| Formula | Space group | Case | Method | Remark | Result |
|---|---|---|---|---|---|
| sinoite (Si2N2O) | - | H in an interstitial position next to Si-site Al, charge -1, spin 1/2, about C1 symmetry, nucleus: Al with 1 O at 1.71 Å and 3 N at 1.83 to 1.84 Å, part of the defect, 3.29 Å from the atom with the most spin | r2SCAN on HSE06 geometries | this charge is never the stable one; the isotropic part lacks core polarization | ²⁷Al Fermi contact coupling A_iso -1.66 MHz; b(²⁷Al) = (A∥ − A_iso)/2 0.47 MHz |
| OH-covered monoclinic HfO2(-111) (2.3 terminal OH nm⁻², 2.3 bridging OH nm⁻²) | - | gain peak (mostly the O-C stretch of C bonded to Mo and O; the lower in wavenumber of 2 such) in the infrared difference spectrum (after less before, reacting groups only, field normal to the surface, 20 cm-1 line width) of the step Mo(CO)6 → Mo(CO)5* + CO, cell area 1.3 nm² | r2SCAN+rVV10 | not checked against measurements; the product may have lower forms | gain in integrated IR intensity per cell, taken as that of one line of matching height 34 km/mol |
| zinc-blende AlP | - | P-site S, 1×10²⁰ cm⁻³ of defects in the +1 charge state, neglecting phonon-carrier scattering | PBEsol (partly with r2SCAN force constants) + T-matrix and Boltzmann transport | the same calculation in r2SCAN missed its lab check on dopants that give free carriers | mean phonon-defect scattering rate at 1 THz (mass perturbation only) 6.8e-05 ns⁻¹; mean phonon-defect scattering rate at 1.5 THz (mass perturbation only) 0.00039 ns⁻¹; mean phonon-defect scattering rate at 2 THz (mass perturbation only) 0.0015 ns⁻¹; mean phonon-defect scattering rate at 3 THz (mass perturbation only) 0.017 ns⁻¹; mean phonon-defect scattering rate at 4 THz (mass perturbation only) 0.065 ns⁻¹; mean phonon-defect scattering rate at 6 THz (mass perturbation only) 0.060 ns⁻¹ |
| a-InGaZnO (In:Ga:Zn = 4:2:3) | - | 32 In atoms, no defects, quench #2 | r2SCAN meta-GGA | not checked against measurements; a learned potential made the glass | atom-to-atom spread (1σ) of the initial-state In 1s shift 0.27 eV; lowest In 1s binding energy relative to the mean over In atoms (initial state) -0.55 eV; highest initial-state In 1s binding energy minus the mean for the same atoms 0.64 eV |
| Si-O bond-breaking step in wet etching of low-k SiCOH (modeled by the Si(CH3)2(OH)-OSiH3 cluster) by HF in water | - | 3 additional explicit water molecules, 1 M etchant, associative mechanism | ωB97M-V/SMD//B3LYP-D4 | this method missed its lab check | contribution of the gas-phase electronic energy to Δ‡G at T = 25 °C 59.1 kJ/mol; solvation contribution to the Gibbs free energy of activation (implicit solvent, 25 °C) -24.4 kJ/mol; zero-point correction to the Gibbs free energy barrier at 25 °C -0.2 kJ/mol; thermal enthalpy correction to ΔG‡ (excluding ZPE) at 25 °C 1.1 kJ/mol; entropic contribution (−TΔS‡) to the Gibbs free energy of activation at 25 °C 47.1 kJ/mol |
| t-ZrO2 (110) slab in vacuum (P42/nmc, 6 cation layers) | - | orientation given for a 3.6 × 3.6 × 5.2 Å bulk cell, each surface carrying 1 adsorbed HF per 26 Å² | r2SCAN+rVV10 | not checked against measurements; it may have no barrier to the lower form; only metastable | average metal–OH bond length of surface μ_2-OH 2.22 Å; mean Bader charge of surface μ_2-OH -0.69 e |
| reaction iPr-amd* → CH3CH(CH2)NC(CH3)NCH(CH3)CH3* + H* on Co/Si-terminated CoSi(100) | - | iPr-amd: N,N'-diisopropylacetamidinate | optB88-vdW//rev-vdW-DF2 | not checked against measurements | reaction energy with each species adsorbed separately 0.11 eV |
| amorphous InGaZnO4 (cooled at 3 K/ps) | - | Zn atom (bonded to 5 O at 1.94 to 2.39 Å), defect-free, quenched sample 1 | HSE06 on r2SCAN geometries | such values missed their lab check; a learned potential made the glass | C_Q(⁶⁷Zn) -19.8 MHz |
| HfZrO4 | Pc | vacancy of Hf, an ordered alloy, in its lowest form at each charge | r2SCAN meta-GGA | not checked against measurements | charge-state transition level (-4/-2) referenced to the VBM 1.08 eV; dε(-2/-4)/dP, referenced to the VBM 16 meV/GPa; ∂(E_CBM − ε(-2/-4))/∂P -3 meV/GPa |
| amorphous In-Ga-Zn oxide (In:Ga:Zn = 1:1:4) | - | O atom (neighbours Ga at 1.91 Å (which has 4 O), Ga at 1.91 Å (4 O), Zn at 2.08 Å (4 O), In at 2.31 Å (5 O)), defect-free, quenched sample 2 | r2SCAN ΔSCF | not checked against measurements; a learned potential made the glass | oxygen 1s core-level binding energy minus its mean value in the film without defects 0.82 eV |
| clean TiN(100) vs. amorphous Si3N4 (4.3 NH2/nm², 4.3 NH/nm²) | - | initial uptake of RuO4 after the inhibitor HCOOH (100 Pa; a full layer wherever it stays), precursor pressure of 10 Pa | transition-state theory on rev-vdW-DF2//r2SCAN+rVV10 (no better than guessing on published processes) | this method missed its lab check on sticking probabilities; first steps on ideal surfaces, not a film's selectivity; one patch of a glass that a learned potential made; the slab has a lower form; this approach missed its lab check on selectivity; uptake on Si3N4 may be too low | log₁₀(r(TiN(100))/r(Si3N4)), T = 150 °C 4.6; log₁₀(r(TiN(100))/r(Si3N4)), T = 250 °C 3.6; log₁₀(r(TiN(100))/r(Si3N4)), T = 350 °C 3.0 |
| InP (F-43m) with Mg on 3.7% of the In sites (7.3×10²⁰ cm⁻³) | - | periodic array of neutral dopants, at the undoped r2SCAN+rVV10 lattice, no spin-orbit coupling | r2SCAN meta-GGA | not checked against measurements | cell volume times rms matrix element of the dopant potential between valence states separated by 0.62 Å⁻¹ and lying 0.28 eV from the band edge 7 eV Å³ |
| trisilylamine adsorbed on Si(100)-(2×1), with one H on each dimer atom | - | coverage 0.85 per nm², intact | rev-vdW-DF2//r2SCAN+rVV10 | not checked against measurements | energy of adsorption, negative when adsorption is favorable -0.44 eV |
| amorphous Si3N4 with F and NH surface densities of 4.3 and 4.3 nm⁻², respectively | - | reaction N-H* + Ru(tmm)(CO)3 → N-Ru(CO)3(tmm·H)* (Ru(tmm)(CO)3 = tricarbonyl(trimethylenemethane)ruthenium), A = 1.16 nm², P = 10 Pa | transition-state theory on optB88-vdW//r2SCAN+rVV10 | r2SCAN+rVV10 missed its lab check on sticking probabilities; its edge-sharing tetrahedra may be unusually reactive; one patch of a glass that a learned potential made; the saddle may be that of another motion; the slab has a lower form | Arrhenius activation energy Ea with the adsorbed state as initial state, T = 250 °C 1.36 eV; common logarithm of the forward reaction rate coefficient (per second, from the adsorbed state) at 250 °C -0.6; base-10 logarithm of the reverse rate coefficient in s⁻¹ at 250 °C 2.5; log10 of the forward turnover frequency in s⁻¹ at 250 °C, neglecting the reverse reaction -6.8 |
| the gas-phase reaction AsH2(SMe) → AsH + MeSH | - | - | ωB97M(2)//PBE0-D3(BJ) | not checked against measurements | reaction enthalpy change, ΔH_rxn (298 K) 173.5 kJ/mol |
| bare NiAl (110) substrate | - | surface Al atom (bonded to 6 Ni and 4 Al, and to Cl of the adsorbate; level with the adsorbate-free surface's top heavy atom; one of 2 alike) beside reacted SiMe2Cl2 (split into C2H6ClSi (on Al and Ni) and Cl (on Al and Ni)), adsorbate coverage of 1.08 per nm² | RPBE ΔSCF on r2SCAN+rVV10 geometries | its lab check passed, but had no case like this; other products may be lower | Al 2p3/2 binding energy shift relative to the substrate peak 0.46 eV |